DFT results

LiBaBi [P-6m2]
functional: GGA-PBE
crystallographic density Dx: 5.747 g/cc
average nearest-neighbor distance: 3.140 Å
lattice parameter a: 4.917 Å
c-axis length: 4.874 Å
mean Bi-site bond distance (CN = 3): 2.839 Å